[DFT-HSE06] ordered In₀.₂₅Al₀.₇₅As [P4̄3m], Ge substituting for As, alloy with an ordered atomic arrangement: nearest-neighbor Ge-Al distance (charge state +1) = 2.48 Å, displacement of Ge from the lattice site in charge state +1 = 0.29 Å, nearest-neighbor Ge-Al distance (charge state 0) = 2.47 Å, displacement of Ge from the lattice site in charge state 0 = 0.11 Å
[DD-RSH-CAM] InAlP2 [P-4m2], Ge on P's site: nearest-neighbor Ge-Al distance (charge state +1) = 2.47 Å, displacement of Ge from the lattice site in charge state +1 = 0.26 Å, nearest-neighbor Ge-Al distance (charge state 0) = 2.45 Å, displacement of Ge from the lattice site in charge state 0 = 0.14 Å, nearest-neighbor Ge-Al distance (charge state -1) = 2.43 Å, displacement of Ge from the lattice site in charge state -1 = 0.04 Å